First-principles data

SiH2I2 adspecies on the Si-terminated (011) surface of PtSi (cell axes b < a < c) by rev-vdW-DF2 → shortest bond from adsorbate I to surface Si 3.12 Å, longest I-Si bond length within the adsorbate 2.50 Å, Si-H bond length within the adsorbate 1.49 Å
surface reaction AlCl2I* → AlClI* + Cl* on the Al-terminated γ-TiAl(110) surface by harmonic transition-state theory on rev-vdW-DF2 (remark: this method missed its lab check on barriers) → log10 of the forward rate constant in s⁻¹ (200 °C) 10.9, log10 of the forward rate constant in s⁻¹ (300 °C) 11.2, log10 of the forward rate constant in s⁻¹ (400 °C) 11.5, log10 of the backward rate constant in s⁻¹ (300 °C, per site at unit coverages) 11.7, log10 of the reaction probability per collision from the gas (300 °C) 0.0
bare Ir(111) surface, surface Ir atom (bonded to H and 9 Ir, and to C of the adsorbate; 0.1 Å above the adsorbate-free surface's top heavy atom) beside intact adsorbed (1,3-cyclohexadiene)(methylcyclopentadienyl)iridium, coverage 0.98 per nm² by r2SCAN ΔSCF on r2SCAN+rVV10 geometries (remark: its lab check passed, but had no case like this; partly dissociated, with a bond stretched by over 18%) → core-level Ir 4f7/2 binding energy (from the Fermi level, calibrated to one measured line) 60.58 eV, core-level Ir 4f7/2 binding-energy shift (relative to the substrate's own line) -0.22 eV, initial-state part of the Ir 4f7/2 shift (relative to the substrate's own line) -0.29 eV, final-state (screening) part of the Ir 4f7/2 shift (relative to the substrate's own line) 0.07 eV
cubic In2O3, interstitial Ru by r2SCAN with HSE06 band edges (remark: a lower state may be missing; less sure for a partly filled d or f shell; an unsure finite-size correction; the host's gap may be too narrow) → transition level above valence band (+4/+3) 0.94 eV, transition level below conduction band (+4/+3) 1.67 eV, transition level above valence band (+3/+2) 1.52 eV, transition level below conduction band (+3/+2) 1.08 eV
decomposition of adsorbed CHOH to adsorbed CH and adsorbed OH on the Mo(321) surface by harmonic transition-state theory on r2SCAN+rVV10//rev-vdW-DF2 (remark: the same calculation in rev-vdW-DF2 missed its lab check on barriers) → log10 of the forward rate constant in s⁻¹ (200 °C) 12.0, log10 of the forward rate constant in s⁻¹ (300 °C) 12.3, log10 of the forward rate constant in s⁻¹ (400 °C) 12.5, log10 of the backward rate constant in s⁻¹ (300 °C, per site at unit coverages) -11.2
amorphous InGaZnO4 of low density (5.53 g/cm³), O atom (bonded to 1 In, 1 Ga and 1 Zn; 3.98 Å from the defect) at interstitial H (charge +1; as a hydroxyl; nearest metals Zn at 2.5 Å, In at 2.6 Å, Zn at 2.6 Å, Ga at 2.7 Å and Zn at 2.9 Å) by r2SCAN meta-GGA (remark: not checked against measurements; a learned potential made the glass; the structure isn't a minimum in HSE06; includes a lasting rearrangement of the glass; without the cell's charged background, about 0.2 eV higher per unit of positive charge; with the core hole its sign may differ) → initial-state O 1s binding-energy shift (relative to its element's mean in the defect-free film) -0.38 eV, initial-state O 1s binding-energy shift (relative to the same atom without the defect) 0.06 eV
the product complex of the gas-phase ligand exchange MoO2Cl2 + Si2H6 → MoH(O)2Cl + SiH3SiH2Cl, singlet by ωB97X-D3(BJ) → Mo-Cl distance (bond that the reaction breaks) 2.95 Å, Mo-Cl Mayer bond order (bond that the reaction breaks) 0.24, Si-H distance (bond that the reaction breaks) 4.00 Å, Si-H Mayer bond order (bond that the reaction breaks) 0.00, Mo-H distance (bond that the reaction forms) 1.70 Å, Mo-H Mayer bond order (bond that the reaction forms) 0.94
reaction TeCl(NH2)(g) + e⁻ → Te(NH2)⁺(g) + Cl⁻(g) + e⁻ by PBE0-D3(BJ)//ωB97X-D3(BJ) (remark: not checked against measurements; a ground state's spin is unsure) → thermochemical threshold energy at 0 K 7.38 eV